{"formula": "lanthanum mercury oxide (La2HgO4)", "sg": "C2/m", "case": "ion: Cu, by: interstitial, charge: 0, directions: 1", "xc": "a learned potential (on structures that it relaxed and DFT didn't)", "migration barrier for interstitial Cu in a neutral cell along the easiest path, by a learned potential [eV]": 1.63}